First-principles data

Within DFT-r2SCAN, Tm3B5O12 in Pmna is found to have a modulus of elasticity in shear of 125 GPa and a Young's modulus E of 313 GPa.